r2SCAN+rVV10 on rescaled rev-vdW-DF2 geometries run on N in place of one Co atom in the top plane of the ferromagnetic Co(0001) surface, N relaxes off the site (remark: the same calculation in rev-vdW-DF2 missed its lab check on pure metals; metastable, as the impurity lies lower away from the site) finished: substitutional formation energy E_f (μ_N from gaseous NH3 minus 3/2 H2, μ_Co from ferromagnetic solid Co) = 2.16 eV, E_seg (vs. equivalent site 4.0 Å deep, negative when this site is preferred) = -0.96 eV
r2SCAN + a Boltzmann size-effect model run on δ-Ni5Ga3, (100)-oriented top face, current direction [001], single-crystalline, specularity p = 0, a axis shorter than b (remark: not checked against measurements; its bulk resistivity comes from a calculation that missed its lab check) finished: 295 K resistivity of a square nanowire, 5 nm × 5 nm cross-section = 34.2 μΩ cm, 295 K resistivity of a square nanowire, 10 nm × 10 nm cross-section = 23.9 μΩ cm, 295 K resistivity of a square nanowire, 20 nm × 20 nm cross-section = 18.3 μΩ cm
DFT-r2SCAN run on amorphous gallium-zinc oxide (1:5 Ga:Zn), O atom (bonded to 4 Zn; 3.94 Å from the defect) at interstitial H (charge -1; as H on metal; nearest metals Zn at 1.6 Å, Zn at 1.7 Å, Zn at 3.2 Å, Zn at 3.2 Å and Zn at 3.2 Å) (remark: such values missed their lab check; a learned potential made the glass; usually not the lowest form at this charge) finished: ¹⁷O quadrupole coupling C_Q (eQV_zz/h) = 2.77 MHz, EFG tensor asymmetry = 0.46
B3LYP-D4/C-PCM with no outer waters run on [Rh(OH)3(H2O)3](aq), singlet with an octahedral ligand arrangement finished: distance from the most positive H to its bonded O atom = 0.972 Å, zero-point vibrational energy = 302.2 kJ mol⁻¹, coordination number of the Rh center = 6
DFT-r2SCAN run on indium mononitride (InN) [P63mc, no. 186], oxygen on a nitrogen site at an I2-type (0001) stacking fault, charge state +1 (remark: not checked against measurements) finished: dopant segregation energy at the site closest to the fault plane, taken from the side of the polar fault with the lower dopant energy, negative values meaning segregation is favored = 0.086 eV, minimum segregation energy over sites near the planar fault, for the side of the polar fault on which the defect has the lower energy, negative if bound to the fault = 0.000 eV
DFT-r2SCAN run on polar orthorhombic (Pca21) HfO2 with Co on 9.38% of the cation sites and compensating vacancies on 4.69% of the O sites, stress-free, one quasi-random Hf29Co3O61 cell (remark: not checked against measurements) finished: average ion-clamped dielectric constant ε_∞ = 4.68
scalar-relativistic ωB97M-V run on neutral Cl atom interacting with a neutral Ge atom in vacuum, collision: head-on, energy: CM frame, electronic state: lowest found (remark: not checked against measurements) finished: internuclear separation at closest approach for E = 1000 eV = 0.511 Å, internuclear separation at closest approach for E = 3000 eV = 0.3383 Å
PBEsol on r2SCAN+rVV10 geometries run on anatase cell of 12 TiO2 units in which boron replaces 2 of the titanium atoms and 1 oxygen atom is missing, relaxed to zero stress, lowest-energy configuration sampled, SG P1, axes as in ideal anatase, a ≤ b (remark: this method missed its lab check) finished: electronic contribution to the permittivity along a = 5.74, ε_∞ (E ∥ b) = 5.66, optical permittivity ε_∞ along c = 5.35
ωB97M-V run on gas-phase reaction SnCl2 + H2O → SnCl(OH) + HCl (remark: not checked against measurements; the saddle lies below the separated products; the barrier from the reactants' complex may be much higher) finished: single-step enthalpy of the transition state relative to separated reactants at 298 K = 24.2 kJ mol⁻¹, one-step free-energy barrier at T = 298 K and p = 1 bar, measured from the isolated reactants = 66 kJ mol⁻¹, one-step free-energy barrier at T = 500 K and p = 1 bar, measured from the isolated reactants = 95 kJ mol⁻¹, one-step free-energy barrier at T = 700 K and p = 1 bar, measured from the isolated reactants = 124 kJ mol⁻¹, entropic term ΔS‡ of the one-step barrier at 298 K and 1 bar, measured from separated reactants = -140 J/(mol K)
r2SCAN-D4//PBE0-D3(BJ) run on gas-phase reaction AuMe(NCMe) → AuMe + MeCN, NCMe: acetonitrile (remark: this method missed its lab check) finished: bond dissociation enthalpy at 298 K = 113.8 kJ mol⁻¹
PBE0-D3(BJ)/SMD//B3LYP-D4 with no outer waters and a literature proton hydration energy run on acid ionization [WO2Cl2(H2O)2](aq) ⇌ H⁺(aq) + [WO2Cl2(OH)(H2O)]⁻(aq) (remark: the same calculation in ωB97M-V/SMD missed its lab check; the method's mean absolute error on like measurements is 4.1 log units) finished: acid dissociation exponent at 25 °C = -1.8
dielectric-dependent range-separated hybrid r2SCAN run on interstitial W inside the layer in free-standing monolayer WS2 (2H) under 4% biaxial tension finished: ground-state charge for electron chemical potential at midgap = 0.00 e, upper end of the range of stable charges = 1 e, minimum stable defect charge q_min = 0.00 e
r2SCAN+rVV10//rev-vdW-DF2 run on splitting of Al(CH3)3Cl* into co-products Al(CH3)2Cl* and CH3* on the (111) face of copper (remark: the same calculation in rev-vdW-DF2 missed its lab check) finished: transition-state energy relative to the adsorbed reactant = 0.38 eV
transition-state theory with Eckart tunneling on ωB97M-V//ωB97X-D3(BJ) run on gas-phase abstraction SiH(N(CH3)2)3 + H → Si(N(CH3)2)3 + H2 (remark: part of the path wasn't followed, so the barrier may be higher) finished: log10 of the per-collision reaction probability at 100 °C in the high-pressure limit = -3.1, log10 of the per-collision reaction probability at 200 °C in the high-pressure limit = -2.7, log10 of the per-collision reaction probability at 300 °C in the high-pressure limit = -2.5, log10 of the per-collision reaction probability at 400 °C in the high-pressure limit = -2.3
ωB97M-V//PBE0-D3(BJ) run on gas-phase reaction PCl2(NMe2) → PCl2 + NMe2 (remark: not checked against measurements) finished: bond dissociation enthalpy at 298 K = 306.2 kJ mol⁻¹, reaction Gibbs free energy at 298 K and 1 bar = 252 kJ mol⁻¹, reaction Gibbs free energy at 500 K and 1 bar = 215 kJ mol⁻¹, reaction Gibbs free energy at 700 K and 1 bar = 178 kJ mol⁻¹
DFT-r2SCAN run on amorphous InGaZnO4 of low density (5.53 g/cm³), Ga atom (bonded to 4 O; 3.72 Å from the defect) at interstitial H (charge -1; as H on metal; nearest metals In at 1.9 Å, In at 2.0 Å, Zn at 2.2 Å, Ga at 3.2 Å and Zn at 3.3 Å) (remark: not checked against measurements; a learned potential made the glass; usually not the lowest form at this charge; without the cell's charged background, about 0.2 eV higher per unit of positive charge; with the core hole its sign may differ) finished: initial-state gallium 1s core-electron binding energy minus its mean value in the film without defects = -0.07 eV, Ga 1s binding energy shift in the initial-state approximation, relative to the same atom without the defect = -0.16 eV
DFT-PBEsol run on planar-constrained hexagonal h-AlN with 33.3% of the cations replaced by Sc, wz (0001) in-plane lattice, ε_∥ = -3%, 1 SQS, Al32Sc16N48 (remark: not checked against measurements) finished: ΔE vs. wurtzite film = 417.4 meV per formula unit
DD-r2SCAN run on alpha-quartz silicon(IV) oxide, Cr on the Si site, minimum-energy configuration at every charge state (remark: not checked against measurements) finished: trap level E_t − E_v (0/1+) = 2.29 eV, d(E_T − E_V)/dp, +1/0 level = 47 meV/GPa, d(E_C − E_T)/dp, +1/0 level = 82 meV/GPa
r2SCAN+rVV10//PBE0-D3(BJ) run on gas-phase reaction CH2CHCHCHCCH → CH2CHCHCCCH + H (remark: not checked against measurements) finished: heat of reaction, ΔH, at 298 K = 386.4 kJ mol⁻¹
PBE0-D3(BJ) on r2SCAN+rVV10 geometries run on vitreous Al2SiO5, reaction Al-O + H2O → Al-OH + H-O of one molecule with one Al-O bond, minimum from a search over such bonds (remark: barely checked against measurements; a learned potential made the glass; probably about 0.2 eV too low, to judge by coupled cluster on molecules; the search is unsure in glasses with a metal; a higher saddle may lie on the way) finished: E_TS (vs. free gas + empty glass) = -1.13 eV
CCSD(T)//ωB97X-D3(BJ) run on the gas-phase dissociative electron attachment e⁻ + IrMeF2 → IrF2 + CH3⁻ (remark: not checked against measurements) finished: thermochemical reaction threshold ΔE(0 K) = 2.49 eV
r2SCAN+rVV10 run on monoclinic (P21/c) HfO2 with Y on 12.5% of the cation sites and compensating vacancies on 3.12% of the O sites, stress-free, one quasi-random Hf28Y4O62 cell finished: β = 99.0 °, V per cation = 34.96 Å^3
r2SCAN ΔSCF on r2SCAN+rVV10 geometries run on OH-terminated m-ZrO2(-111) (4.5 bridging OH nm⁻²), F atom (bonded to Zr of the surface; F-surface Zr 1.99 Å; one of 2 alike) of reacted NF3 (split into NO (with O from the slab, with no bond to the surface) and 3 × F (on Zr)), adsorbate coverage of 0.75 per nm² (remark: not checked against measurements; other products may be lower) finished: F 1s BE shift (reference: F attached to N in NF3 vapor) = -6.27 eV, initial-state contribution to the F 1s core-level shift relative to F bonded to N in gas-phase NF3 = -4.26 eV, final-state component ΔE_final of the F 1s shift from F bonded to N in NF3 gas = -2.01 eV
ωB97M(2)//PBE0-D3(BJ) run on gas-phase reaction TiEt4 → TiEt3 + Et finished: bond dissociation enthalpy at 298 K = 255.9 kJ mol⁻¹
DD-r2SCAN run on ordered Hf0.5Zr0.5O2 [Pc, no. 7], Ge on the Hf site, ordered alloy, ground-state structure in each charge state (remark: not checked against measurements) finished: relaxation volume in charge state -2 with the Fermi level at the valence band maximum = 9.8 Å^3, relaxation volume for q = -2, E_F at the CBM = 5.4 Å^3, formation energy shift per percent of tensile biaxial (001) strain, q = -2, at E_F = E_V = -207 meV/%, strain coefficient of the formation energy for uniaxial stress along [100], tension positive, charge state q = -2, E_F = VBM = -19 meV/%
PBE0-D3(BJ) run on gaseous [CdMe2]2 finished: interatomic distance between the central cadmium atom and the carbon atom of the ligand = 2.112 Å, q(Cd) of the central atom, IAO = 1.11 e, net Bader charge on the Cd center = 0.72 e, distance between the two central atoms = 3.314 Å
DFT-r2SCAN run on elemental tantalum (Ta) [Im-3m, no. 229], freestanding 1.17 nm (110) film, 5 atomic layers thick, top surface covered by an ordered chlorine overlayer at 6.5 atoms nm⁻² (remark: this method missed its lab check on elements' work functions) finished: mean work function φ (upper and lower surfaces) = 4.51 eV
PBE0-D3(BJ)//ωB97X-D3(BJ) run on gaseous CF3CH2CF3, name: 1,1,1,3,3,3-hexafluoropropane finished: vertical IE = 13.44 eV, adiabatic ionization energy = 12.45 eV
r2SCAN molecular dynamics run on bare monoclinic HfO2(-111), one impact of a neutral 35 eV Ar atom, incident along the normal, aimed at a point 0.1 Å from the highest atom, which is O, on a line that passes 0.10 Å from O at the top and 1.82 Å from Hf 0.9 Å below the top, slab at 0 K, depths below the host's highest atom, negative above it (remark: one trajectory, not a mean) finished: projectile depth d(t = 1 fs) = -3.32 Å, projectile depth d(t = 6 fs) = -2.67 Å, projectile depth d(t = 11 fs) = -2.02 Å, projectile depth d(t = 16.5 fs) = -1.38 Å, projectile depth d(t = 20.5 fs) = -1.01 Å, projectile depth d(t = 26.1 fs) = -0.71 Å
rev-vdW-DF2 run on single chromium adatom on suspended monolayer TaS2 (1H polytype) without defects, at its adsorption site (remark: the same calculation in r2SCAN+rVV10 missed its lab check) finished: magnitude of z relative to the sheet midplane = 2.16 Å
DFT-r2SCAN run on In-Ga-Zn oxide (amorphous, 5:1:6 metal atomic ratio), H atom (neighbours Ga at 1.63 Å (which has 3 O), Zn at 1.72 Å (3 O); nearest O at 2.67 and 2.69 Å) at an O vacancy holding one H (charge +1; as H on metal; the missing O was bonded to 1 In, 1 Ga and 1 Zn; nearest metals Zn at 1.8 Å, Ga at 2.0 Å, In at 2.7 Å, Zn at 3.3 Å and Zn at 3.4 Å) (remark: such values missed their lab check, which had only other elements; a learned potential made the glass) finished: C_Q (e²qQ/h) of ²H = 0.080 MHz, EFG tensor asymmetry = 0.23
DFT-PBEsol run on Ruddlesden-Popper Sr2SnO4, stress-free, space group P42/ncm, the ideal Ruddlesden-Popper cell's axes a ≤ b (remark: not checked against measurements) finished: average bond angle at anions shared by neighboring octahedra = 169.7 °